Simulation summary

Compound, Case, Theory, Remark, Result
amorphous HfO₂ with 6.7 OH/nm², "reaction MoO2Cl2 → MoO2Cl* + Cl* at a full inhibitor layer of bis(dimethylamino)dimethylsilane (bound by SiMe2(NMe2)2 + H* → SiC4H12N* + C2H7N; 1.7 per nm²), less one molecule per cell,, 1.19 nm² cell", optB88-vdW//r2SCAN+rVV10, not checked against measurements; in the adsorbed product the ligand only bridges to the surface; one patch of a glass that a learned potential made, ΔEr for forming the adsorbed products from the non-interacting reactants -1.43 eV
amorphous SiO₂ with 4.1 OH/nm², "reaction O-H* + AlH3(NMe3) → O-AlH2(NMe3)* + H2 (AlH3(NMe3) = trihydrido(trimethylamine)aluminium), 1.45 nm² cell", r2SCAN+rVV10, not checked against measurements; one patch of a glass that a learned potential made; the slab has a lower form, ΔEr for forming the adsorbed products from the non-interacting reactants -2.34 eV; reaction energy from the separated reactants to the separated products -2.27 eV; gaseous product desorption energy 0.07 eV